{"compound": "ZrTi₆Ge₄", "space_group": "R-3m, #166", "system": "(0001) face, film 21.1 angstroms in thickness", "method": "vdW-DF2", "remark": "doubtful: it includes the strain energy of another functional's geometry", "γ_surf [J/m2]": 1.30}
{"compound": "Cs₂NiBrCl₅", "space_group": "I4mm, #107", "system": "point defect Te_{Br}, 1 in every 4 substituted", "method": "GGA-PBEsol", "net spin magnetization integrated over the cell [μB]": 3, "largest single-site spin moment (m_max) [μB]": 0.634}
{"compound": "NdY3S6", "space_group": "P21/m", "system": "(100) surface, 10.3 Å film", "method": "PBEsol+SOC", "magnetization M [μB/atom]": 0.30}
{"compound": "Sc₂GaSn₃", "system": "film, in (001) orientation,, ca. 8 Å thick, in the ordered crystal's own setting, outermost Sn sites occupied by Zn", "method": "MVS", "WF [eV]": 3.28}
{"compound": "SiSn", "space_group": "Pnnm, #58", "system": "(100) face, hydrogen-terminated film, 12.0 Å thick", "method": "HSEsol", "electron affinity (EA) [eV]": 3.44}
{"compound": "Ba₂CdBi₂", "space_group": "Cmc2₁, #36", "system": "(100) face, film 7.5 angstroms in thickness", "method": "r2SCAN+rVV10", "electron affinity (EA) [eV]": 3.23}
{"compound": "ZrTaSi", "system": "(001) film, about 7 Å thick (on the ordered crystal's own axes), with Hf for the outermost Zr", "method": "GGA-PBEsol", "density of states within about 0.2 eV of the Fermi energy [states/eV per atom]": 0.587}
{"compound": "Zr₆GeBi₂", "space_group": "P-62m, #189", "system": "(10-10) face, film 19.8 angstroms in thickness", "method": "HISS", "remark": "doubtful: it includes the strain energy of another functional's geometry", "γ_surf [J/m2]": 1.45}
{"compound": "Al₃B₂P₄As", "space_group": "Cm, #8", "system": "(010) face, film 5.3 angstroms in thickness", "method": "r²SCAN", "γ_surf [J/m2]": 1.05}
{"compound": "Sc₂InAl₂N₅", "space_group": "Imm2, #44", "system": "(010) face, film 4.4 angstroms in thickness", "method": "HSE12", "calculated smallest direct gap [eV]": 3.027}
{"compound": "PtPd₃Bi₈", "space_group": "R-3, #148", "system": "neutral point defect Pt_{Bi} (next to 1 Bi and 3 Pd), 24-site supercell, all Δμ = 0 relative to the elemental phases", "method": "GGA-PBEsol", "ΔEf [eV]": 1.37}
{"compound": "wurtzite InAs", "space_group": "P63mc", "system": "Ru substituting for In, 25% Ru", "method": "r²SCAN", "cell parameter a [Å]": 4.186, "c-axis lattice parameter [Å]": 6.867, "average of the 4 shortest interatomic distances from the doping site [Å]": 2.434, "relative variation of the volume per atom [%]": -8.550}